{"formula": "Al1 Ge1 Ni2", "sg": "P4/mmm", "xc": "LDA", "remark": "doubtful: the cell and its end members may not have kept one structure", "mixing energy relative to NiAl and NiGe in the Pm3̄m structure [meV atom⁻¹]": -18.98}